DFT results

Compound  Space group  System  experiment  Method  Theoretical energy band gap [eV]
CaScCu2Ga2  P-3m1, No. 164  -  -  HSE12  0.0
Fe3Al  Fm-3m  -  band gap 0 eV (metallic, no gap)  r²SCAN  0.0
BaRhCoAs2  I-4m2, No. 119  -  -  HSE06  0.0
La2PdSi3  Pmm2, No. 25  under biaxial strain of +3% in the (001) plane  -  HSE06  0.0
ZrNbGa  I4/mmm  -  -  r²SCAN  0.0
NaLaIn2Cl6  R3, No. 146  -  -  DD-PBE0  5.7
Zn2Cu  P4/nmm, No. 129  under biaxial strain of -1.2% in the (001) plane  -  HISS  0.0
Sn2CP4  Aea2  -  -  r²SCAN  0.2